* CdSiAsP (I212121): PBEsol (remark: doubtful) static dielectric constant ε0 15
* HfRhGe (P-62m): PBEsol mean density of states in a window of roughly ±0.2 eV centred on EF 0.664 states/eV per atom
* Y2Cu3GaGe4 (C222), Li on the Cu site (4-fold site), substitution level 1/9: r2SCAN+SOC (remark: doubtful: it includes the strain energy of another functional's geometry) substitution energy -0.7 eV
* Mg4GaPb (P4/mmm): MS-PBEl calculated bandgap energy 0.0 eV